When rhombohedral GeSb₂Se₂Te₂ (space group R-3m) is calculated with r²SCAN+rVV10, the density of states within about 0.2 eV of the Fermi energy is 0.114 states/eV per atom.

We ran DFT-PBEsol on the hexagonal TaWN₂ (11-20) surface (space group P-6m2) (thickness t = 4.4 Å) and found that its density of states within about 0.2 eV of the Fermi energy is 0.844 states/eV per atom.

When the hexagonal CrMoN₂ (10-10) surface (space group P6₃/mmc) (thickness t = 9.6 Å) is calculated with DFT-PBE (remark: doubtful), the density of states within about 0.2 eV of the Fermi energy is 0.677 states/eV per atom.

When the (110) surface of Cr3Si (space group Fm-3m) (6.0 Å film) is calculated with DFT (r2SCAN) (remark: doubtful), the density of states within about 0.2 eV of the Fermi energy is 0.642 states/eV per atom, the electron spin polarization in an energy window around E_F is 24.38 % and the largest local magnetic moment (spin contribution) is 2.728 μ_B.

We ran DFT (LDA) on a 2D form of trigonal HfTe₂ (space group P-3m1) (5L) and found that its density of states within about 0.2 eV of the Fermi energy is 0.301 states/eV per atom.

When the (111) surface of W (space group Im-3m) (6.4 Å film) is calculated with DFT-PBEsol, the density of states within about 0.2 eV of the Fermi energy is 0.923 states/eV per atom.

When orthorhombic RuIrCo (space group Imm2) is calculated with DFT-PBE, the density of states within about 0.2 eV of the Fermi energy is 1.146 states/eV per atom, the average band velocity magnitude at E_F is 3.772 10⁵ m/s, the electron spin polarization in an energy window around E_F is -19.74 % and the largest local magnetic moment (spin contribution) is 0.926 μ_B.

When the cubic BaCa (110) surface (space group Pm-3m) (thickness t = 16.4 Å) is calculated with DFT-PBEsol, the density of states within about 0.2 eV of the Fermi energy is 1.673 states/eV per atom.

We ran DFT-PBE on the cubic ZrN (001) surface (thickness t = 6.8 Å) and found that its density of states within about 0.2 eV of the Fermi energy is 0.313 states/eV per atom.

When the hexagonal ReB₂ (10-10) surface (thickness t = 10.0 Å) is calculated with DFT-PBE, the density of states within about 0.2 eV of the Fermi energy is 0.269 states/eV per atom.

When the tetragonal HfZrC₂ (110) surface (space group P4/mmm) (thickness t = 9.4 Å) is calculated with PW91, the density of states within about 0.2 eV of the Fermi energy is 0.167 states/eV per atom.

We ran DFT-PBEsol on orthorhombic ZrRuSi₂ (space group Pmc2₁) and found that its density of states within about 0.2 eV of the Fermi energy is 0.472 states/eV per atom.

We ran DFT-PBEsol on In (space group Cmce) and found that its density of states within about 0.2 eV of the Fermi energy is 0.246 states/eV per atom and its average band velocity magnitude at E_F is 7.480 10⁵ m/s.

We ran DFT (LDA) on the tetragonal SnPb₂Ge₃ (100) surface (space group I-4m2) (thickness t = 9.0 Å) (remark: doubtful) and found that its density of states within about 0.2 eV of the Fermi energy is 0.164 states/eV per atom.

We ran DFT-PBE on the L1₁-ordered PtCu (10-10) surface (thickness t = 5.5 Å) and found that its density of states within about 0.2 eV of the Fermi energy is 0.873 states/eV per atom.

We ran DFT-PBE on the (110) surface of BaSi2 (space group I41/amd) (8.3 Å film) and found that its density of states within about 0.2 eV of the Fermi energy is 0.508 states/eV per atom.

When the (11-20) surface of YAl2Ge2 (space group P-3m1) (6.4 Å film) is calculated with DFT (LDA), the density of states within about 0.2 eV of the Fermi energy is 0.312 states/eV per atom.

When the NiAs-type VP (10-10) surface (thickness t = 5.3 Å) is calculated with DFT (r2SCAN), the density of states within about 0.2 eV of the Fermi energy is 0.905 states/eV per atom.

When a (110) slab of gupeiite (Fe₃Si) (thickness t = 7.9 Å) is calculated with DFT-PBE (remark: doubtful), the density of states within about 0.2 eV of the Fermi energy is 0.892 states/eV per atom.

When trigonal ZrSeTe (space group P3m1) is calculated with PBE+D3(BJ), the density of states within about 0.2 eV of the Fermi energy is 0.256 states/eV per atom and the average band velocity magnitude at E_F is 4.225 10⁵ m/s.

We ran MS2 on the hexagonal NbP (11-20) surface (space group P-6m2) (thickness t = 9.9 Å) and found that its density of states within about 0.2 eV of the Fermi energy is 0.527 states/eV per atom.

When the (100) surface of TiPtSiGe (space group Pmn21) (7.3 Å film) is calculated with DFT (r2SCAN), the density of states within about 0.2 eV of the Fermi energy is 0.664 states/eV per atom.

We ran DFT-PBE on the tetragonal AlGaAs₂ (110) surface (space group P4/mmm) (thickness t = 13.4 Å) and found that its density of states within about 0.2 eV of the Fermi energy is 0.595 states/eV per atom.

We ran DFT (LDA) on the monoclinic Ni₂PI (010) surface (space group Cm) (thickness t = 5.6 Å) and found that its density of states within about 0.2 eV of the Fermi energy is 0.690 states/eV per atom.